Calculated properties

Compound & Space group & System & Functional & Remark & Result \\
\hline
TaRu2P2 & P-3m1 & - & SevenNet-l3i5 (machine-learned potential) & - & elastic stiffness c44 73.43 GPa; νH 0.400; aggregate compressional wave velocity VP 5.415 km s⁻¹; polycrystalline shear wave velocity 2.212 km s⁻¹; Debye temperature (elastic) 300.2 K \\
CoNiCu3 & Imm2 & at 20 GPa & EAM (force field) & - & atomic volume 10.4 Å^3/atom \\
C7H5P & Pc & in the C7H5As lattice & r²SCAN+D3(BJ) & doubtful & direction-averaged hole mass mh (harmonic mean) 3.096 mₑ \\
Sc4PtCu2Ga & R-3m & - & PET-OMat-S (machine-learned potential) & without LO-TO splitting & highest Γ-point phonon frequency 236 1/cm \\
Zn2GeSnAs4 & I-42m & - & DFT-r2SCAN & - & formation energy per atom -0.24 eV/atom \\
HfZrTi2S4Se4 & C2/m & 2 GPa & r²SCAN+D3(BJ) & - & cell parameter a 11.55 Å; b-axis length 7.112 Å; cell length c 8.405 Å; ρ_calc 5.304 g/cm³; average nearest-neighbor distance ⟨dNN⟩ 2.491 Å; shortest Se nearest-neighbour distance 2.550 Å \\
YScZnIn & P4_2/mmc & - & PET-MAD-S 1.6 (machine-learned potential) & - & atomic volume 22.6 Å^3/atom \\
AlBNSb & P3m1 & - & r²SCAN+rVV10 & - & DOS near EF (about ±0.4 eV) 0.148 states/eV per atom \\
Ru2CoNi2Al3 & R3m & +2% [1-100] uniaxial strain & PET-OMat-S (machine-learned potential) & - & strain energy 2.751 meV/atom; uniaxial stress σ (positive in tension) 3.365 GPa \\
Al6BAs7 & R3m & - & MACE-MPA-0 (machine-learned potential) & - & atomic volume 22.2 Å^3/atom \\
ZrSc2Pt3Hg3 & Amm2 & - & rev-vdW-DF2 & - & calculated energy band gap 0.00 eV \\
Fe2ZnAl & I4/mmm & without spin polarization & DFT (LDA) & - & calculated energy band gap 0.00 eV \\